When the etch step (*O)3Si(CH3) + HF(g) + NH3(g) → (*O)3SiF + CH4(g) + NH3(g) (HF replacing CH3, with NH3 as the proton's relay) on amorphous SiO2 with 4.1 Si-CH3 per nm² (at the Si that starts bonded to O at 1.62, O at 1.64, O at 1.67 and C at 1.85 Å, whose 1.85 Å bond breaks, 1.45 nm² cell) is calculated with transition-state theory on HSE06-D3(BJ)//r2SCAN+rVV10 with a CCSD(T) cluster correction (remark: r2SCAN+rVV10 missed its lab check on barriers; a lower path may exist; may include the release of crowding strain; one patch of a glass that a learned potential made; one site of one small amorphous model), the base-10 logarithm of the first-order rate constant in s⁻¹ for reaction of the adsorbed reactant at 25 °C is -28.2, the base-10 logarithm of the first-order rate constant in s⁻¹ for reaction of the adsorbed reactant at 250 °C is -11.3 and the base-10 logarithm of the first-order rate constant in s⁻¹ for reaction of the adsorbed reactant at 600 °C is -2.3.
When a Zn atom (bonded to 4 O; 3.24 Å from the defect) at interstitial H (charge +1; as a hydroxyl; nearest metals In at 2.4 Å, In at 2.6 Å, Ga at 2.9 Å, Ga at 3.0 Å and Zn at 3.2 Å) in InGaZnO₄ (amorphous, low density, 5.24 g/cm³) is calculated with LAK on r2SCAN geometries (remark: such values missed their lab check; a learned potential made the glass), the ⁶⁷Zn quadrupole coupling C_Q (eQV_zz/h) is 23.1 MHz.